Computed values

Crystal  Symmetry  Functional  Remark  Result
orthorhombic magnesium iridium antimonide MgIrSb  Pnma, No. 62  r²SCAN  -  V/N 19.1 Å3/atom
Sb2TeS2  R-3m  r²SCAN+rVV10  -  average Sb Bader charge 1.03 e; average Te Bader charge -0.54 e; average S Bader charge -0.76 e
tetragonal Mn-Cu-Zn compound MnCu3Zn12  P4/mmm, No. 123  r²SCAN  metallic, and in good metals electrons carry most of the heat  Pugh's ductility index (B/G) 2.64; longitudinal sound velocity 4.54 km/s; shear wave velocity 2.28 km/s; mean sound speed 2.56 km/s; Debye characteristic temperature 321 K; glass limit of κ_lat 0.90 W/mK
orthorhombic calcium tin nitride Ca7Sn3N2  Cmmm, No. 65  r²SCAN  -  electronic density of states at the Fermi level N(E_F) 0.077 per eV per atom